DFT results

Formula	Symmetry	Case	Method	Remark	Frequency of resonant phonon scattering [THz]
3C-SiC	-	Ba-for-Si substitution (Ba_Si), net charge: +2, number of unpaired electrons: 4	r2SCAN + T-matrix	not checked against measurements; the defect's scattering is probably a little low; a weak resonance can come from the cell's size; leaves out scattering by the defect's spin or reorientation	3.1
zinc-blende GeSi	F-43m	In-for-Ge substitution (In_Ge), ordered approximant, net defect charge -1 e	PBEsol (partly with r2SCAN force constants) + T-matrix	not checked against measurements; the real, disordered material conducts heat much less well	2.1
zinc-blende BP	-	Sb-for-B substitution (Sb_B), electrically neutral	PBEsol (partly with r2SCAN force constants) + T-matrix	not checked against measurements; rough, as its electronic state depends on the k-points	2.2
alpha-Al2O3	R-3c	Cd-for-Al substitution (Cd_Al), in the q = -1 charge state	HSE06 (partly with r2SCAN force constants) + T-matrix	not checked against measurements; the defect's scattering is probably a little low; a weak resonance can come from the cell's size	3.4
diamond-cubic Ge	-	As interstitial (As_i), in the q = -1 charge state	r2SCAN + T-matrix	not checked against measurements; rough, as an atom is too loosely held to be harmonic	1.2
B4 ZnO	-	Be-for-Zn substitution (Be_Zn), electrically neutral	r2SCAN + T-matrix	not checked against measurements	5.5
w-InN	-	Al-for-In substitution (Al_In), electrically neutral	HSE06 (partly with r2SCAN force constants) + T-matrix	not checked against measurements	5.1
diamond cubic Si	Fd-3m	Te on Si's site, charge +1, 1 unpaired electron	PBEsol (partly with r2SCAN force constants) + T-matrix	not checked against measurements; leaves out scattering by the defect's spin or reorientation; from a small supercell, whose images affect the defect strongly; sensitive to a small gap between the defect's levels	2.2
beta-Ga2O3	C2/m	La on Ga's site, octahedral Ga site, neutral	PBEsol (partly with r2SCAN force constants) + T-matrix	not checked against measurements	1.3
ZB GaAs	-	N-for-As substitution (N_As), electrically neutral	PBEsol (partly with r2SCAN force constants) + T-matrix	not checked against measurements	3.4
wurtzite AlN	-	Re-for-Al substitution (Re_Al), net charge: +2, number of unpaired electrons: 2	PBEsol (partly with r2SCAN force constants) + T-matrix	not checked against measurements; the defect's scattering is probably a little low; a weak resonance can come from the cell's size; leaves out scattering by the defect's spin or reorientation	2.3
cubic diamond (C)	-	Au on a lattice site (Au_C), charge q = 0, 2S = 3	r2SCAN + T-matrix	not checked against measurements; leaves out scattering by the defect's spin or reorientation	4.5
ZnInGaO4	R3m	Y-for-Ga substitution (Y_Ga), ordered host, defect in charge state 0	HSE06 (partly with r2SCAN force constants) + T-matrix	not checked against measurements; the real, disordered material conducts heat much less well	2.5
zinc-blende GaP	F-43m	Sb-for-Ga substitution (Sb_Ga), electrically neutral	r2SCAN + T-matrix	not checked against measurements; its structure depends on the supercell's size	1.1
α-GaN	-	H interstitial (H_i), in the q = +1 charge state	PBEsol (partly with r2SCAN force constants) + T-matrix	not checked against measurements; the defect's scattering is probably a little low; a weak resonance can come from the cell's size; rough, as an atom is too loosely held to be harmonic	2.2
zinc-blende AlAs	F-43m	In-for-Al substitution (In_Al), electrically neutral	r2SCAN + T-matrix	not checked against measurements	2.0
c-BN	-	Zn interstitial (Zn_i), in the q = +2 charge state	r2SCAN + T-matrix	not checked against measurements; the defect's scattering is probably a little low; a weak resonance can come from the cell's size	4.9
zinc-blende AlP	-	Sn-for-P substitution (Sn_P), in the q = -1 charge state	PBEsol (partly with r2SCAN force constants) + T-matrix	not checked against measurements; the defect's scattering is probably a little low; a weak resonance can come from the cell's size	2.1
α-BeO	-	As-for-O substitution (As_O), in the q = -1 charge state	HSE06 (partly with r2SCAN force constants) + T-matrix	not checked against measurements; the defect's scattering is probably a little low; a weak resonance can come from the cell's size; the change in the bonds probably reaches beyond the atoms calculated	5.2
β-Si3N4	P6_3/m	P-for-N substitution (P_N), N(6h) site, q = 0, P relaxed off-center	PBEsol (partly with r2SCAN force constants) + T-matrix	not checked against measurements; this method makes the pure crystal's conductivity far too high	4.6